DFT results

[HSE06] In2Ga3As2Sb3 (space group Imm2) (remark: doubtful: the gap is so narrow that the bands may be inverted): hole mass (harmonic mean over directions) = 0.056 m_e
[BEEF-vdW] Zn4SeS2Te (space group Pmm2) (remark: doubtful: it relaxed to a cell whose proportions differ from the given one's by over 8%): hole mass (harmonic mean over directions) = 0.511 m_e, shear modulus (Hill average) = 10.29 GPa, Young's modulus (Hill average) = 24.91 GPa, highest zone-centre vibration of the computed cell = 281.7 cm⁻¹, energy of mixing from Zn4Se3Te and Zn4S3Te in the Pmm2 structure = 5.923 meV/atom, Poisson's ratio (Hill average) = 0.210